DFT results

According to scalar-relativistic PBE0, a free pair of neutral manganese and molybdenum atoms (lowest electronic state found, relative to the separated-atom limit) (remark: not checked against measurements) has an energy relative to the separated atoms at R = 2 Å of 0.319 eV and an energy relative to the separated atoms at R = 2.2 Å of -0.247 eV.